DD-PBE0 on HSE06 geometries run on monoclinic HfO2 (space group No. 14), tellurium substituting for oxygen, charge -1, spin 1/2, on the O site with 3 Hf at a mean 2.08 Å, about C1 symmetry, nucleus: Te with 4 Hf at 2.58 to 2.91 Å and 4 O at 2.68 to 2.95 Å, part of the defect, 2.58 Å from the atom with the most spin (remark: the isotropic part lacks core polarization) finished: ¹²⁵Te isotropic hyperfine coupling constant A_iso = 82.3 MHz, anisotropic ¹²⁵Te hyperfine constant b (A∥ = a + 2b) = 4.73 MHz